Ir3Ca2Si (space group No. 166) by vdW-DF-cx => theoretical VBM–CBM gap 0.0 eV